r²SCAN predicts that AlAg2Li2 in #166 has a ρ of 5.43 g/cc, an energy above the convex hull of competing phases of 10 meV/atom, an E_coh of 2.70 eV per atom and a DOS at EF of 0.34 per eV per atom.
optB86b-vdW predicts that TlZnGaSe4 in I-4 has a ρ of 5.90 g/cc and an energy above the convex hull of competing phases of 62 meV/atom.